Simulation summary

| Formula | Functional | Centre of the filled Ni d states [eV] |
|---|---|---|
| cubic nickel diphosphide | r2SCAN meta-GGA | -3.18 |